Simulation summary

HfZrO₄ (HZO) in Pc, pair made of Sr at the Hf position and F at the O position, polar orthorhombic phase, Hf and Zr in alternate (001) planes, charge 0, spin 1/2, on the O site with 2 Hf and 1 Zr at a mean 2.11 Å, about C1 symmetry, nucleus: O with 2 Hf at 2.12 to 2.19 Å, 1 O at 2.26 Å and 1 Zr at 2.26 Å, with the most spin by HSE06 (remark: this charge is never the stable one; the defect's images may have set the spin's place) → smallest-magnitude principal value of the ¹⁷O hyperfine tensor 21.1 MHz, oxygen-17 hyperfine interaction tensor eigenvalue with the middle absolute value 22.5 MHz, largest-magnitude principal value of the ¹⁷O hyperfine tensor -224 MHz, A_iso^core(¹⁷O) 70.5 MHz
monoclinic zirconia, Co at the Zr position, charge +2, spin 5/2, about C1 symmetry, nucleus: O with 1 Co at 2.18 Å and 2 Zr at 2.25 to 2.30 Å, 2.18 Å from the atom with the most spin by HSE06 (remark: a lower, rearranged state exists; the ground state is unsure) → smallest-magnitude principal value of the ¹⁷O hyperfine tensor 0.78 MHz, oxygen-17 hyperfine interaction tensor eigenvalue with the middle absolute value 7.62 MHz, largest-magnitude principal value of the ¹⁷O hyperfine tensor -68.6 MHz, A_iso^core(¹⁷O) 24.9 MHz